Q: What does r2SCAN give for Mg-substituted polar orthorhombic ZrO₂ with Mg on 9.38% of cation sites and 4.69% of the O sites vacant to compensate it (fully relaxed, single Zr₂₉Mg₃O₆₁ SQS) (remark: not checked against measurements; a more distorted form of the stress-free polar phase is lower)?
A: The tr(ε_∞)/3 is 4.80.